DFT results

r2SCAN+D3(BJ) predicts that an ultrathin sheet of C3NH5Br (No. 2) (2 ML) has an electron affinity of 2.89 eV.